cubic SrLaAlSiO6 (space group No. 216) (temperature: 600, mass of: Sr, mass: 138.9) was studied in Boltzmann equation in r2SCAN, with Sr's mass set to 138.9, where its κ_l,avg (600 K, BTE, r2SCAN, mass of one element modified) equals 6.90 W m⁻¹ K⁻¹, its lattice thermal conductivity along the most conductive direction at 600 K (BTE, r2SCAN, atomic mass of one element changed) equals 6.90 W m⁻¹ K⁻¹, its lattice thermal conductivity along the least conductive direction at 600 K (BTE, r2SCAN, one element's atomic mass modified) equals 6.90 W m⁻¹ K⁻¹, its lattice thermal conductivity anisotropy κ_max/κ_min at 600 K with one element's mass changed (BTE, r2SCAN) equals 1.00, its orientationally averaged lattice thermal conductivity κ_l at 600 K with monoisotopic elements and mass substitution on one species (Peierls–Boltzmann equation, r2SCAN) equals 6.90 W m⁻¹ K⁻¹ and its mean relative phonon linewidth at 600 K (BTE, r2SCAN, one element's mass changed) equals 3.90 %.